{"compound": "K₂MgTe₂", "space_group": "Ibam, no. 72", "system": "keeping the K₂CdTe₂ lattice", "method": "CAM-B3LYP", "computed smallest direct gap [eV]": 5.789}
{"compound": "RbAlTe₂", "space_group": "C2/c, no. 15", "method": "SevenNet-l3i5 (machine-learned potential)", "volume [Å³/atom]": 41.0}
{"compound": "molybdenum diboride", "space_group": "P6₃/mmc, no. 194", "method": "LDA", "formation energy [eV/atom]": -0.49, "measured": "MoB2 (phase not stated): formation enthalpy -23 kcal/mol (298 K)"}
{"compound": "V2WNb2", "space_group": "R-3m", "method": "PBEsol", "density of states within about 0.2 eV of the Fermi level [states/eV per atom]": 1.256, "shear modulus (Hill average) [GPa]": 41.10, "Young's modulus (Hill average) [GPa]": 115.8, "elastic constant C11 [GPa]": 259.8, "elastic constant C12 [GPa]": 182.8, "elastic constant C13 [GPa]": 188.6}
{"compound": "Ta4ZnC2P", "space_group": "P-6m2", "method": "HSEsol", "computed band gap [eV]": 0.00}
{"compound": "NiGaO₃", "space_group": "P6₃/mmc, no. 194", "system": "+0.5% isotropic strain within the (112̄0) plane", "method": "r2SCAN", "magnetic moment [μB/atom]": 0.20}
{"compound": "Ti₂PtCuAl₄", "space_group": "Amm2, no. 38", "method": "PBEsol", "elastic Debye temperature [K]": 391.3}
{"compound": "Sc₄PdNi₂Cu", "space_group": "R3̄m, no. 166", "system": "+0.5% isotropic strain within the (101̄0) plane", "method": "r²SCAN+rVV10", "volume [Å³/atom]": 16.4}
{"compound": "ZnAgSb", "space_group": "P4/nmm, no. 129", "method": "HSE06", "bulk modulus [GPa]": 65}
{"compound": "Hf2Au3", "space_group": "P4/nmm", "method": "MACE-MPA-0 (machine-learned potential)", "shear modulus (Hill average) [GPa]": 38.24, "Young's modulus (Hill average) [GPa]": 106.1, "elastic constant C11 [GPa]": 164.7, "elastic constant C12 [GPa]": 153.2, "elastic constant C13 [GPa]": 133.0, "elastic constant C33 [GPa]": 264.0}
{"compound": "ordered Ca₂NCl₀.₅I₀.₅", "space_group": "P6̄m2, no. 187", "system": "-2% [112̄0] uniaxial strain", "method": "PBEsol", "remark": "without LO-TO splitting", "highest zone-center phonon [cm-1]": 494}
{"compound": "alpha-germanium(II) telluride", "method": "HSE06", "computed smallest direct gap [eV]": 1.031}